Calculated properties

HfCl4 adsorbed on a full inhibitor layer of butanethiol (bound by BuSH + OH* → C4H9S* + H2O; 5.6 per nm²), less one molecule per cell, on Cu₂O(100) model of the Cu native oxide, with 5.6 bridging OH sites per nm² (supercell area 1.43 nm², p_gas = 10 Pa) was studied in transition-state theory on r2SCAN+rVV10 (remark: not checked against measurements; with estimated vibrations), where its log10 of the equilibrium fractional coverage by the intact molecule, ignoring reactions (250 °C) equals -9.5.
the reaction Si3H8* → SiH3SiHSiH3* + H* on Ru/Si-terminated CsCl-type RuSi(110) precovered with 1.2 dmbd per nm² (1.7 nm² cell, dmbd: 2,3-dimethylbutadiene) was studied in rev-vdW-DF2 (remark: this method missed its lab check on clean surfaces' barriers; a bond is so stretched that an adsorbate may be little more than its pieces; an adsorbed state may be short-lived; the surface itself rearranges), where its reverse activation barrier from the separately adsorbed products equals 0.21 eV.
Within r2SCAN with semicore states, an In atom (bonded to 5 O at 2.07 to 2.25 Å) in amorphous InGaZnO₄ with a low mass density of 4.75 g cm⁻³ (undefected host, quenched structure no. 7) (remark: such values missed their lab check, which had only other elements; a learned potential made the glass) is found to have a quadrupole coupling C_Q of ¹¹⁵In of -283 MHz.
Within LDA, HfO₂ in the tetragonal P42/nmc structure with Ca replacing 3.12% of the cations, charge-balanced by vacancies on 1.56% of the O sites (ε_xx = ε_yy = -3% referred to the polar phase's (001) plane, this phase's own lowest-energy orientation, one SQS realization, Hf₃₁CaO₆₃) (remark: the same calculation in r2SCAN+rVV10 missed its lab check) is found to have an energy relative to the polar Pca21 film of 16.5 meV per formula unit.
Within RPBE, cubic MgAg₂In (space group Fm3̄m, #225) (remark: the lattice has imaginary phonons at 295 K in one or more functionals) is found to have a lattice constant a of 6.8604 Å.
Within r2SCAN+rVV10, MoCl5 adsorbed on a full inhibitor layer of aniline (bound by aniline + OH* → C6H6N* + H2O; 3.9 per nm²) on amorphous Ta₂O₅ with 4.7×10¹⁴ OH/cm² (simulation cell cross-section 1.27 nm²) (remark: its electronic state is in doubt; one patch of a glass that a learned potential made; the adsorbed precursor is ionized, so this holds only at about one per cell; the slab has a lower form) is found to have a shortest distance from the molecule's Cl to an inhibitor's H of 2.57 Å, a height of the precursor's Mo above the undisturbed layer's top heavy atom of -0.5 Å and a net Bader charge of the adsorbed molecule of -0.61 e.
An O atom (neighbours Ga at 1.88 Å (which has 4 O), Ga at 1.91 Å (4 O), In at 2.19 Å (5 O), In at 2.55 Å (6 O); 2.25 Å from the defect) at an O vacancy (charge +2; the missing O was bonded to 4 In and 1 Ga; nearest metals Ga at 2.2 Å, In at 2.2 Å, In at 2.4 Å, In at 2.5 Å and In at 2.6 Å) in a-InGaO (In:Ga = 3:1) (spectral broadening 1 eV, measured ZnO peak used as the energy calibration standard) was studied in r2SCAN with a full core hole (remark: not checked against measurements; a learned potential made the glass; includes a lasting rearrangement of the glass), where its peak cross-section of the O K-edge absorption (1st of 2 peaks) equals 1.15 Mb and its peak cross-section of the O K-edge absorption (2nd of 2 peaks) equals 0.68 Mb.
Within r2SCAN+rVV10, the etch reaction ZrF4(s) + H2(g) → ZrHF3(g) + HF(g) of bulk ZrF₄ crystal (space group C2/c) is found to have an overall reaction energy per atom removed of 4.84 eV.
the iron–ruthenium neutral-atom pair in isolation (classical trajectories on the repulsive branch of the lowest potential curve found, Fe impinging on stationary Ru, laboratory impact energy) was studied in scalar-relativistic r2SCAN (remark: not checked against measurements), where its nuclear stopping cross section (at 155 eV) equals 256 eV Å², its nuclear stopping cross section (at 466 eV) equals 503 eV Å², its nuclear stopping cross section (at 1553 eV) equals 968 eV Å² and its nuclear stopping cross section (at 4658 eV) equals 1560 eV Å².
Within ωB97X-D3(BJ), the gas-phase formation of Ir(CH₃)(CO)₄ and AlH(CH₃)₂ from IrH(CO)₄ and Al(CH₃)₃ via ligand exchange is found to have a Ir-H distance (reacting bond in the first reactant) of 1.62 Å, a Ir-H Mayer bond order (reacting bond in the first reactant) of 0.76, a Hirshfeld charge on the Ir in the first reactant of -0.02 e, a Al-C distance (reacting bond in the second reactant) of 1.96 Å, a Al-C Mayer bond order (reacting bond in the second reactant) of 1.05 and a Hirshfeld charge on the Al in the second reactant of 0.59 e.
The reaction Si-O + H2O → Si-OH + H-O of one molecule with one Si-O bond in methyl-terminated OSG (SiCOH) with Me/Si ≈ 0.33 (Si₃₀C₁₀O₅₅H₃₀ cell) (local environment of one typical 1.6 Å bond before the molecule approaches: 4 O around the attacked Si, 2 Si around the departing O, with a 164° bond angle at the latter) was studied in r2SCAN+rVV10 (remark: the glass is a bond-switching model), where its Bader charge of the attacked Si equals 3.28 e and its Bader charge of the leaving O equals -1.64 e.
Within B2GP-PLYP-D3(BJ)//ωB97X-D3(BJ), InH(g) + e⁻ → In(g) + H⁻(g) (remark: not checked against measurements) is found to have a thermochemical threshold energy at 0 K of 1.86 eV.
The F-P pair (F_C–P_Si) in 4H-SiC (4H polytype, charge +1, spin 1/2, on the hexagonal site of Si and the quasi-cubic site of C, about C1 symmetry, nucleus: F with 2 Si at 1.77 Å, part of the defect, 2.58 Å from the atom with the most spin) was studied in PBEsol on HSE06 geometries (remark: in a test radical the isotropic part was over 25% off the all-electron value), where its isotropic ¹⁹F hyperfine coupling a equals 390 MHz and its axial ¹⁹F hyperfine coupling b (A∥ = a + 2b) equals 32.3 MHz.
w-AlN with mutually compensating cation and nitrogen vacancies (4.17% and 4.17% of the respective sublattices) (stress: 0, cell: Al₄₆N₄₆, polarization switching: homogeneous, path: via layered hexagonal) was studied in r2SCAN+rVV10, where its spontaneous polarization (half the charge switched along c) equals 116.1 μC/cm², its mean travel of the anions relative to the cations equals 1.067 Å and its effective charge of an anion over its travel equals -2.98 e.
Within PBE0-D3(BJ)//ωB97X-D3(BJ), the gas-phase reaction MoH2Cp2 + Si(OSiH3)3 → MoHCp2 + SiH(OSiH3)3 (second reactant: a molecular model of an E′ centre, which is a threefold Si with an unpaired electron; surface modeled: silica) (remark: not checked against measurements) is found to have a reaction enthalpy at 298 K of -120.1 kJ/mol.
Within RPBE on r2SCAN+rVV10 geometries, one Zr atom on free-standing pristine graphene (remark: the same calculation in r2SCAN+rVV10 missed its lab check) is found to have a binding energy (at its deepest site, against the free atom, positive if bound) of 1.39 eV and an energy relative to the free atom (at the transition state for passing through) of 5.07 eV.
An In atom (bonded to 6 O at 2.05 to 2.42 Å) in amorphous In-Zn oxide (In:Zn = 2:1) (defect-free, quenched sample 1) was studied in r2SCAN (remark: such values missed their lab check, which had only other elements; a learned potential made the glass), where its quadrupole coupling C_Q of ¹¹⁵In equals -327 MHz and its field-gradient asymmetry η equals 0.12.
Within r2SCAN+rVV10, Cl adsorbed on clean RuAl(110), coverage 1.0 nm⁻² (1.00 nm^2 surface supercell) (remark: from a provisional projection; r2SCAN+rVV10's magnetism here may be an artefact) is found to have a mean Cl-Ru ICOHP (added Cl bonded to 1 Al and 2 Ru) of -1.66 eV, a mean Cl-Ru bond order ICOBI (added Cl bonded to 1 Al and 2 Ru) of 0.25, a mean Cl-Al ICOHP (added Cl bonded to 1 Al and 2 Ru) of -3.78 eV and a mean Cl-Al bond order ICOBI (added Cl bonded to 1 Al and 2 Ru) of 0.45.
the 5-cation-layer free-standing (0001) slab of hexagonal wurtzite ZnO (P63mc) (bare, faces named by its polarization as cut) was studied in r2SCAN+rVV10 (remark: not checked against measurements; the film left that phase as it relaxed, and what it became depends on the search; the k-mesh can miss a band edge), where its ionisation energy (polarization's positive face) equals 5.29 eV, its ionisation energy (polarization's negative face) equals 5.31 eV, its electron affinity (polarization's positive face) equals 3.71 eV, its electron affinity (polarization's negative face) equals 3.73 eV and its calculated band gap (counting any surface states) equals 1.58 eV.
a Si dangling bond (backed by three N) near the interface of Si3N4 on the polar faces of Al0.25Ga0.75N (1.0 Å into the amorphous Si3N4 from interface 2, the N face, (000-1), of Al0.25Ga0.75N against Si3N4, total charge 0, reaction: Si-H → bare Si + H on a nearby anion) was studied in HISS (remark: one path at one site in one model; a route with other bond changes is lower; not checked against measurements), where its forward barrier equals 3.14 eV and its reverse barrier equals 1.39 eV.
Within binary-encounter-Bethe (BEB) theory on Hartree-Fock orbitals with an ωB97M-V threshold, gaseous SiH(OMe) (name: hydrido(methoxo)silicon) (remark: not checked against measurements) is found to have a peak total electron-impact ionization cross section of 7.98 Å² and an electron energy at the peak of the ionization cross section of 70 eV.
Within r2SCAN on r2SCAN+rVV10 geometries, a Si atom (in C3H9Si; bonded to 3 C, and to O of the surface) of the adsorbed product of the step O-H* + SiMe3(NMe2) → O-SiMe3* + HNMe2 on β-Si₃N₄(0001) (6.0 OH/nm², 6.0 NH/nm²) (surface concentration Γ = 0.67 nm⁻²) (remark: the surface is metastable, as it has a lower form; the product may have lower forms) is found to have a Bader charge of Si (ground state) of 2.91 e, a Bader charge of Si (with the core hole, counting its charge) of 2.20 e and an adsorbate's gain of Bader electrons with the core hole (which overstates the charge transfer) of 0.20.
Within PBE0-D3(BJ)/SMD//B3LYP-D4 with no outer waters, the aqueous complexation reaction [Al(H₂O)₆]³⁺ + C₆H₄NO₂⁻ = [Al(C₆H₄NO₂)(H₂O)₄]²⁺ + 2 H₂O (ligand, in any protonation state: picolinate) (remark: the same calculation in ωB97M-V/SMD missed its lab check; the method's mean absolute error on like measurements is 8.8 log units) is found to have a log10 of the binding constant at 25 °C of 18.1.
Within RPBE//r2SCAN+rVV10, the etch step (*Ge)3GeH + HCl(g) → (*Ge)2GeHCl + *GeH (HCl breaking the Ge-Ge back bond) on Ge(111), with one H on each top Ge atom (1.25 nm² cell) (remark: not checked against measurements) is found to have an adsorption energy before reaction (negative if bound) of 0.03 eV and a reaction energy (from the separated reactants to the product) of 0.85 eV.